Calculations on an O atom (bonded to 1 In, 1 Ga and 2 Zn; 2.72 Å from the defect) at an O vacancy holding two H (charge 0; as two H on metals; the missing O was bonded to 4 In; nearest metals In at 2.1 Å, In at 2.3 Å, In at 2.3 Å, In at 2.5 Å and Zn at 3.5 Å) in amorphous InGaZnO4 of low density (5.53 g/cm³) with HSE06 on r²SCAN geometries (remark: such values missed their lab check; a learned potential made the glass; the structure isn't a minimum in HSE06) yield a quadrupole coupling C_Q of ¹⁷O of 3.57 MHz.